Calculated properties

According to r2SCAN meta-GGA, NiNb2 (No. 69) (ordered, space group Fmmm) has a density of states within about 0.4 eV of the Fermi level of 0.834 states/eV per atom.
At the DFT (PBEsol) level, AlGeTaO6 (No. 102) (+2% [001] uniaxial strain) shows a hole mass (harmonic mean over directions) of 1.580 m_e, an energy relative to the unstrained cell of 4.749 meV/atom and a uniaxial stress, positive in tension of 7.714 GPa.